[r²SCAN] barium fluoride (BaF2) [Fm-3m, no. 225], (110) face, fluorite-type structure, 15.3 Å slab, relaxed in the 1×1 cell, cut between atomic planes 2.19 Å apart, with Ba and F outermost on both sides, for the outermost F atom: out-of-plane displacement Δz from the bulk site (positive outward) = -0.07 Å, in-plane shift Δr∥ from the bulk lattice site = 0.11 Å, q_Bader = -0.86 e, closest F-Ba contact = 2.622 Å
[r2SCAN+rVV10] bare W(110), HfCl4 adsorbed on a full inhibitor layer of hexafluoroacetylacetone (enol) (bound by Hhfac → C5HO2F6* + ½ H2; 2.0 per nm²), 1.48 nm² cell: shortest adsorbate–surface Cl–W distance (Cl of the adsorbate, W of the surface) = 2.66 Å, nearest-neighbor distance from the molecule's Hf to inhibitor F = 2.44 Å, height of the precursor Hf atom above the topmost heavy atom of the undisturbed layer = 0.3 Å, Bader charge of the adsorbate = 0.06 e
[DD-r2SCAN] zinc-blende silicon carbide, B_C–B_Si, most stable configuration of each charge state (remark: not checked against measurements): transition level ε(-1/0) measured from the VBM = 1.59 eV, d(ET − EV)/dp, 0/-1 level = -6 meV/GPa, pressure coefficient of the depth of the (0/-1) charge transition level below the conduction band edge = 5 meV/GPa
[PBE0-D3(BJ)//ωB97X-D3(BJ)] dissociative ionization of gaseous Mo(CO)(PH3) by electron impact to give Mo(CO) + PH3⁺ + 2 e⁻ (remark: not checked against measurements; a ground state's spin is unsure; the neutral has a lower form): 0 K thermochemical threshold energy = 10.87 eV
[LAK on r2SCAN geometries] amorphous Ga-Zn oxide (Ga:Zn = 2:1), Ga atom (neighbours O at 1.80, 1.82, 1.88 and 2.00 Å; nearest metal Ga at 2.68 Å; 2.4 Å from the defect) at an O vacancy (charge +1; the missing O was bonded to 3 Ga; nearest metals Ga at 1.7 Å, Ga at 2.4 Å, Zn at 3.3 Å, Zn at 3.4 Å and Ga at 3.5 Å) (remark: not checked against measurements; a learned potential made the glass; the isotropic part lacks core polarization; this form is never the stable one in HSE06): Fermi contact term of the ⁶⁹Ga nucleus = 31.9 MHz, smallest-magnitude principal value of the ⁶⁹Ga hyperfine tensor = 19.1 MHz, principal ⁶⁹Ga hyperfine coupling constant of intermediate magnitude = 22.2 MHz, ⁶⁹Ga hyperfine principal value (largest in magnitude) = 54.5 MHz
[LAK on r2SCAN geometries] amorphous InGaZnO4 (cooled at 3 K/ps), H atom (neighbours Zn at 1.58 Å (which has 3 O), Ga at 1.99 Å (4 O); nearest O at 2.45 and 2.46 Å) at an O vacancy holding one H (charge -1; as H on metal; the missing O was bonded to 1 Ga and 3 Zn; nearest metals Zn at 2.0 Å, Ga at 2.0 Å, In at 2.1 Å, Zn at 2.8 Å and Ga at 2.9 Å) (remark: such values missed their lab check, which had only other elements; a learned potential made the glass; metals trap two of the electrons, and in HSE06 such forms are almost never as stable as charge +1): C_Q(²H) = 0.058 MHz, ηQ = 0.41
[r2SCAN-D4//ωB97X-D3(BJ)] gas-phase dissociative ionization e⁻ + Cu(NH2)(acac) → Cu(NH2) + acac⁺ (rearranged) + 2 e⁻, acac: acetylacetonato (remark: not checked against measurements): 0 K thermochemical threshold energy = 12.06 eV
[optB88-vdW//rev-vdW-DF2] scission of surface-bound CH2N(CH2)NH2 into surface-bound CH2NCH2 and NH2 on Cu(111) (remark: the same calculation in rev-vdW-DF2 missed its lab check): activation barrier relative to the adsorbed reactant = 0.77 eV
[r2SCAN+rVV10] rearranged bare monoclinic HfO2(001) after adsorption of 0.9 HCl/nm², lateral cell area of 1.05 nm² (remark: from a provisional projection): avg. ICOHP (O–Hf back bonds, intact), before modification, surface O binding 1 added H = -6.89 eV, back-bond strength as mean ICOHP after modification, intact O–Hf bonds of surface O bonded to 1 added H = -4.35 eV
[TASK on r2SCAN geometries] GaN (P63mc) with S on 2.78% of the N sites (1.2×10²¹ cm⁻³), periodic array of neutral dopants, at the undoped r2SCAN lattice, no spin-orbit coupling (remark: not checked against measurements): VBM shift upon doping, with host-core alignment = -0.044 eV, spectral weight retained by the valence band edge = 98 %, percentage contribution of sulfur to the valence band maximum (VBM) = 1.4 %, CBM energy of the doped crystal relative to the pristine CBM, after alignment at the host cores = -0.043 eV, Bloch character retained by the conduction band edge = 97 %, S character at the bottom of the conduction band = 0.8 %
[r2SCAN on HSE06 geometries] zinc-blende SiGe, V_Ge, an ordered alloy, charge -3, spin 1/2, about C2v symmetry, nucleus: Ge with 4 Si at 2.40 to 2.43 Å, 6.51 Å from the atom with the most spin, mean of 2 alike (remark: a lower, rearranged state exists; the state is in doubt): integrated spin magnetization in the atom's Voronoi volume = 0.016 electrons
[rev-vdW-DF2] reaction 5 Al(C2H5)3(g) + TaBr5(g) → Ta(s) + 5 Al(C2H5)2Br(g) + 5/2 C2H4(g) + 5/2 C2H6(g) (remark: this method missed its lab check, putting depositions too far uphill): electronic reaction energy ΔEr = -1.80 eV, reaction Gibbs energy at 200 °C with all gaseous species at partial pressures of 1 bar = -4.43 eV, reaction Gibbs energy at 300 °C with all gaseous species at partial pressures of 1 bar = -4.96 eV, reaction Gibbs energy at 400 °C with all gaseous species at partial pressures of 1 bar = -5.47 eV
[ωB97M-V//r2SCAN+rVV10] InMe3 adsorbed on α-cristobalite SiO2(101) with 2.4 OSiMe3 and 2.4 OH per nm², not dissociated, surface concentration 0.61E14 cm-2 (remark: not checked against measurements; distant slab atoms move, so it may depend on the cell's size; one of several forms of this termination): ΔE_ads (negative means binding) = -0.79 eV
[r²SCAN] iridium (Ir) [Fm-3m, no. 225], sheared along [11-2] on (111), cell otherwise free to relax: minimum eigenvalue of the acoustic tensor at 7% shear strain = 148.0 GPa, minimum eigenvalue of the acoustic tensor at 10.5% shear strain = 96.5 GPa
[r2SCAN-D4//PBE0-D3(BJ)] gas-phase reaction Ti(SiH3)Cl3 → Ti(SiH3)Cl2 + Cl: bond dissociation enthalpy at 298 K = 443.3 kJ mol⁻¹
[r²SCAN] S_Al at the Σ3 (111)[1-10] STGB in CsCl-type IrAl, substitutional at the most compressed Al site, one solute per 0.62 nm² (remark: not checked against measurements): solute segregation energy, referenced to a substitutional site in bulk IrAl (negative values favour segregation) = -2.15 eV
[BEEF-vdW on rev-vdW-DF2 geometries] hydroxyl-covered (0001) plane of α-phase Al2O3 with 15.3 × 10¹⁴ bridging OH groups per cm², ordered monolayer of the silanetriol C12H12O3Si (O-H* + R-Si(OH)3 → O-Si(OH)2R* + H2O, R = biphenyl-4-yl), 3.41 molecules/nm², 2 per cell (remark: this kind of calculation missed its lab check; such changes were mostly too negative; the silanes aren't cross-linked): WF shift vs. uncoated substrate (flat-band vacuum-level step) = 0.57 eV
[RPBE] fully strained (unrelaxed in-plane) epitaxial Rh layer on Cu(111) (remark: the same calculation in r2SCAN+rVV10 missed its lab check on wetting): incremental formation energy per atom of layer 1 vs. unstrained bulk metal (negative values indicate wetting) = 0.31 eV, energy change per atom on transferring metal from its unstrained bulk to monolayer 2 = 0.19 eV, energy change per atom on transferring metal from its unstrained bulk to monolayer 3 = 0.16 eV, change in surface energy on adding the first monolayer, relative to the bulk metal = 0.85 J m-2, Eb per atom at 1 ML vs. free atoms (positive = bound) = 4.67 eV, energy per atom for the first ML to go subsurface, under the outermost substrate layer = -0.07 eV
[PBE0-D3(BJ)//ωB97X-D3(BJ)] gaseous TaOI, name: iodooxotantalum (remark: not checked against measurements; a ground state's spin is unsure; probably a little low, as the bonds to iodine come out too short): electron affinity (vertical) = 1.66 eV
[r2SCAN+rVV10//rev-vdW-DF2] CCHCHC adsorbed on the Rh (111) facet (remark: the same calculation in rev-vdW-DF2 missed its lab check; the slab's lower magnetic state isn't used): formation energy w.r.t. CH4(g) + H2(g) = 4.33 eV
[B3LYP-D4/C-PCM] fourth transition state in the aqueous cleavage of the Si-N bond of Si(OSiH3)2(NH2)-NHSiH3 (a cluster model of silicon oxynitride) by HF2⁻, 3 further explicit waters, etchant at 1 mol/L, associative path; at this point: H transfer: Si-N bond distance (bond to the leaving group) = 2.026 Å, absolute value of the imaginary frequency = 911 1/cm
[HSEsol] cubic yttrium(III) oxide, Ni_Y, most stable configuration of each charge state (remark: the supercell may bias an open shell's anisotropy; not checked against measurements): strain derivative of the defect formation energy, dE_f/dε, for biaxial tension in the (001) plane, q = -1, EF at the VBM = 71 meV/%, lowest slope of formation energy vs. tensile strain among defect orientations, uniaxial stress along [110], charge -1, Fermi level at the valence band maximum = 11 meV/%, max ∂E_form/∂ε for [110] uniaxial stress, tension positive, maximum taken over orientations, charge state q = -1, εF = VBM = 46 meV/%
[r²SCAN] single N-for-O substitution in an amorphous oxide with cation composition In:Ga:Zn = 1:1:4, on a host O site, original nearest neighbours Zn (1.90 Å), Zn (1.91 Å) and In (2.07 Å) (remark: a learned potential made the glass; not checked against measurements, and a related check on crystals missed; a single hole may be bound too weakly; one site in one model; may include the glass's own relaxation; includes a lasting rearrangement of the glass): transition level ε(0/+1) measured down from the CBM = 1.16 eV, transition level ε(0/+1) measured from the VBM = 0.09 eV
[CCSD(T)//ωB97X-D3(BJ)] the gas-phase dissociative ionization e⁻ + SiCl(NH2)2 → Si(NH2)2⁺ + Cl + 2 e⁻ (remark: not checked against measurements): 0 K thermochemical threshold energy = 10.96 eV
[HSE06 on r2SCAN+rVV10 geometries] lutetium-doped wurtzite AlN (8.33% of cation sites), (0001) film, εxx = εyy = -3%, single SQS cell (Al44Lu4N48), lowest unconstrained switching pathway found, 48 f.u. switched (remark: not checked against measurements): barrier height for polarization switching = 77.2 meV per formula unit
[DFT-LDA] TiO2 in the rutile structure, C2/c film, (111) orientation, in-plane lattice interpolated 50% from unstrained toward WO2 (remark: not checked against measurements): deformation energy vs. the unstressed lattice = 37.0 meV per formula unit, mean in-plane stress (positive for tension) = 6.2 GPa, imposed in-plane lattice strain via the basal cell edge (+ = tensile) = 3.38 %, εin-plane imposed through lattice constant c (tensile strain positive) = -2.81 %
[r2SCAN+rVV10] rearranged form of bare C54-TiSi2(001), after adsorbing 11.5 Cl per nm², lateral cell area of 1.57 nm² (remark: a rebuilt layer, which a real surface needn't reach; from a provisional projection): avg. ICOHP (Ti–Si back bonds, intact), before modification, surface Ti binding 1 added Cl = -1.76 eV, back-bond strength as mean ICOHP after modification, intact Ti–Si bonds of surface Ti bonded to 1 added Cl = -1.62 eV
[PBE0-D3(BJ)//ωB97X-D3(BJ)] gas-phase dissociative electron attachment e⁻ + B(allyl)Me2 → B(allyl)Me⁻ + CH3 (remark: not checked against measurements): 0 K thermochemical threshold energy = 2.38 eV
[r2SCAN ΔSCF on r2SCAN+rVV10 geometries] bare Mo(110), C atom (bonded to H and 2 C, and to Mo of the surface; C-C 1.43 to 1.45 Å, C-surface Mo 2.53 Å; one of 3 alike) of intact adsorbed benzaldehyde, coverage 0.89 per nm² (remark: its lab check passed, but had no case like this): C 1s binding energy (referenced to the Fermi level, calibrated to one measured line) = 284.63 eV
[HSE06+rVV10 on r2SCAN+rVV10 geometries] one Na atom adsorbed on 2% biaxially tensile-strained free-standing monolayer h-BN with a single B vacancy, adsorption minimum, periodically repeated 71-atom sheet: highest occupied molecular orbital (HOMO) energy with respect to the vacuum on the atom's side of the sheet = -5.78 eV, LUMO energy relative to the vacuum level on the atom's side = -3.41 eV
[r2SCAN-D4//PBE0-D3(BJ)] the gas-phase reaction GeMe3(iBu) → GeMe3 + iBu: bond dissociation enthalpy at 298 K = 294.9 kJ mol⁻¹
[r²SCAN] B at the coincidence interface of Ru(0001) with Ti-terminated TiN(111), one solute atom per 1.01 nm², matched at 16:13 surface cells, rotated by 13.9°, TiN strained by 0.3% and 0.3% (remark: this method missed its lab check; an idealized interface, with no sites tried inside the TiN; the conductor would break within itself first): change in ideal work of separation per segregant atom, Rice-Wang thermodynamic model, segregant on the Ru fracture surface (negative if embrittling) = -0.12 eV, ΔW_sep (solute on the Ru fracture surface) = -0.02 J m-2